Calculated properties

1. CdHgZr2S6 (space group R32): r2SCAN computed energy band gap 1.17 eV
2. orthorhombic In2SeS (space group Pmn2_1, orthorhombic): HSE06@PBE computed energy band gap 1.86 eV
3. ScSbSeTe2, 2D form, -0.5% uniaxial strain along a shortest lattice vector: HSE06 computed energy band gap 1.29 eV
4. GeSi3 (space group P3m1): GW (G0W0@PBE) computed energy band gap 0.84 eV